GaF3(01-12) at its fivefold site, ligand transfer F* + In(CH3)3 → CH3* + InF(CH3)2, which hands CH3 to a top Ga atom (originally bonded to 5 F), 2.01 nm² cell by r²SCAN+rVV10 (remark: other bonds change too) => Bader charge on the reacting Ga atom in the transition state 2.08 e, Bader charge on the reacting F atom in the transition state -0.77 e, Bader charge on the reacting In atom in the transition state 1.45 e, Bader charge on the reacting C atom in the transition state -0.61 e
clean GaAs(110) surface, reaction Si2H6(g) → SiH3* + SiH3* (dissociative adsorption; SiH3 goes to the Ga atom and SiH3 to the As atom) at two top atoms that face each other across a trough (bare Ga and bare As), 1.35 nm² supercell by r²SCAN+rVV10 => Bader charge on the reacting Ga atom in the transition state 0.79 e, Bader charge on the reacting As atom in the transition state -0.95 e
GaN(0001) with 3 Cl per 4 outermost Ga atoms, ligand transfer Cl* + Hhfac → hfac* + HCl, which hands hfac to a top Ga atom (originally bonded to 3 N and 2 Cl), 1.05 nm² supercell by r²SCAN+rVV10 (remark: the polar slab has an unscreened field) => Bader charge on the reacting Ga atom in the transition state 1.75 e, Bader charge on the reacting Cl atom in the transition state -0.29 e, Bader charge on the reacting H atom in the transition state 0.39 e, Bader charge on the reacting O atom in the transition state -1.24 e
hydroxylated α-cristobalite SiO2(101) (single silanols, 4.9 OH/nm²), reaction O-GaMe2* + iPrOH → O-GaMe(OiPr)* + CH4 (co-reactant's ligand exchange; following O-H* + GaMe3 → O-GaMe2* + CH4; the grafted Ga is bonded to one O and one OH of the surface), cell area 1.63 nm² by r²SCAN+rVV10 (remark: charges from the smooth valence density) => net Bader charge of the reacting Ga at the TS 1.60 e, net Bader charge of the reacting C at the TS -0.51 e